Simulation summary

| Crystal | Case | Method | Calculated band gap Eg [eV] |
|---|---|---|---|
| GeS | atomically thin sheet | rev-vdW-DF2 | 1.70 |